a-SiO2 (4.1 OH/nm²), reaction O-H* + Mo(MeCp)(CO)2(NO) → O-Mo(CO)2(NO)* + MeCpH (Mo(MeCp)(CO)2(NO) = dicarbonyl(methylcyclopentadienyl)(nitrosyl)molybdenum) at a full inhibitor layer of bis(dimethylamino)dimethylsilane (bound by SiMe2(NMe2)2 + H* → SiC4H12N* + C2H7N; 2.1 per nm²), less one molecule per cell,, 1.45 nm² cell
functional: r²SCAN+rVV10
remark: an unconfirmed saddle; one patch of a glass that a learned potential made; the reference layer relaxed to a lower form; the slab has a lower form
length of the reacting H–C bond in the transition-state structure: 2.07 Å
length of the reacting Mo–O bond in the transition-state structure: 2.54 Å
length of the reacting O–H bond in the transition-state structure: 0.98 Å
TS Mo–C distance (reacting, shortest of 5): 2.40 Å
longest reacting Mo–C distance at the TS (of 5): 3.30 Å

a-HfO2 (6.7 OH/nm²), reaction O-H* + InMe3 → O-InMe2* + CH4 (InMe3 = trimethylindium) at a full inhibitor layer of butanethiol (bound by BuSH + OH* → C4H9S* + H2O; 3.3 per nm²), less one molecule per cell,, 1.19 nm² cell
functional: r²SCAN+rVV10
remark: one patch of a glass that a learned potential made
length of the reacting H–C bond in the transition-state structure: 1.51 Å
length of the reacting In–O bond in the transition-state structure: 2.75 Å
length of the reacting O–H bond in the transition-state structure: 1.15 Å
length of the reacting In–C bond in the transition-state structure: 2.44 Å